Task: estimate the GGA-PBEsol result for a neutral Co vacancy (next to 12 Co) in cubic Co7Ta (Fm-3m) (32-atom cell, Ta-rich).
Answer: energy of formation 2.43 eV

Q: What does HSE06+D3 give for a 2D form of monoclinic ZrHf2S4Se2 (C2) (2 layers)?
A: The calculated band gap is 1.68 eV.

Q: What does r²SCAN give for the (100) surface of Hf2CoGe2 (P4/mbm) (12.4 Å film)?
A: The γ_surf is 1.79 J m⁻².

Task: estimate the PET-MAD-S 1.6 (machine-learned potential) result for cubic SnMgSr2 (Fm-3m).
Answer: incompressibility 25 GPa

Q: What does rev-vdW-DF2 give for a sheet of NbWMoSe6 (Cm) (1 layer)?
A: The calculated band gap is 0.00 eV.

Q: What does HSEsol give for the (110) surface of ReGaSi (P4/nmm) (4.5 Å film)?
A: The calculated band gap is 0.00 eV.

Task: estimate the HSE06 result for neutral C at an interstitial site in cubic PdTa3 (Pm-3n) (32-atom cell).
Answer: DOS within ~0.4 eV of EF 0.696 states/eV per atom

Q: What does r²SCAN give for the (11-20) surface of Sr2CoCuP2 (P-6m2) (5.9 Å film)?
A: The ionisation energy is 3.50 eV.

Task: estimate the r²SCAN result for a neutral Pt-on-Y antisite (site 2 of 2) in tetragonal Pt12TaY3 (P4/mmm) (32-atom cell, from the pure elements).
Answer: energy of formation 4.77 eV

Q: What does PET-MAD-S 1.6 (machine-learned potential) give for Ba4Sr4SiGe3 (P-43m)?
A: The atomic volume is 39.8 Å³/atom.

Q: What does GGA-PBEsol give for rhombohedral AlAu4Mg2Sr (R-3m)?
A: The DOS within ~0.2 eV of EF is 0.396 states/eV per atom.

Q: What does PBEsol+D3 give for hexagonal CsPo (P6_3/mmc)?
A: The incompressibility is 15 GPa.

Q: What does PET-OMat-S (machine-learned potential) give for a neutral Ge interstitial in tetragonal germanium(IV) sulfide (I-42d) (30-atom cell, Ge-rich)?
A: The energy of formation is 1.26 eV.

Task: estimate the vdW-DF-C09 result for a (100)-oriented tetragonal Ga2ZnPt2 surface (P4/mbm) (13.9 Å film) (remark: doubtful: it includes the strain energy of another functional's geometry).
Answer: γ_surf 1.98 J m⁻²

Task: estimate the MACE-MPA-0+D3(BJ) (machine-learned potential) result for YAgSe2 (P-3m1).
Answer: Voigt–Reuss–Hill shear modulus 23.51 GPa, Hill Young's modulus EH 63.17 GPa, elastic stiffness constant C11 104.3 GPa, elastic stiffness constant C12 51.46 GPa, elastic stiffness constant C13 43.75 GPa and elastic stiffness constant C33 118.8 GPa

Q: What does r²SCAN give for rhombohedral CuAg4 (R-3m)?
A: The ΔHf is 0.07 eV atom⁻¹.